Calculated properties

Task: estimate the DFT (PBEsol) result for a rock-salt SrO supercell with 8 of its 16 Sr atoms replaced by Ba (SG P1, 1 SQS cell, unstressed, pc axes a ≤ b ≤ c) (remark: not checked against measurements; includes local shifts around the defects).
Answer: mean polar displacement Δ_Sr along a 0.004 Å, mean Sr polar displacement ⟨u_b⟩ 0.004 Å, avg. Sr polar shift ∥ c 0.003 Å and P_ionic from formal oxidation states 0.8 μC cm⁻²